When Cd3Zn3TeS3Se2 (space group Cm, no. 8) is calculated with PET-OMat-S (machine-learned potential), the Voigt–Reuss–Hill shear modulus is 20.68 GPa, the VRH Young's modulus is 54.69 GPa, the highest Γ-point phonon frequency of the simulation cell is 290.8 cm-1, the mixing enthalpy with respect to Cm Cd3Zn3S4Se2 and Cm Cd3Zn3Te4Se2 is 8.594 meV atom⁻¹, the Poisson's ratio ν_H in the Hill approximation is 0.322 and the polycrystalline P-wave velocity is 4.007 km/s.
We ran PET-OMat-S+D3(BJ) (machine-learned potential) on Al5P2Sb3 (space group R3m, no. 160) and found that its Voigt–Reuss–Hill shear modulus is 30.66 GPa, its VRH Young's modulus is 78.95 GPa, its C11 is 106.3 GPa, its C12 is 40.47 GPa, its C13 is 34.91 GPa and its C33 is 125.5 GPa.